HSE run on KMnI3 (Pnma) finished: calculated energy band gap = 3.72 eV
GW (G0W0@r2SCAN) run on chalcopyrite cadmium silicon arsenide, start: r²SCAN finished: calculated energy band gap = 1.57 eV; vs experiment: band gap 1.6 eV